At the r²SCAN level, LaIrSn2 in Cmcm shows a Bader partial charge averaged over La sites of 1.47 e, a Bader partial charge averaged over Ir sites of -1.51 e and a Bader partial charge averaged over Sn sites of 0.02 e.
At the r²SCAN level, Li2Si in R-3m shows a Bader partial charge averaged over Li sites of 0.85 e and a Bader partial charge averaged over Si sites of -1.71 e.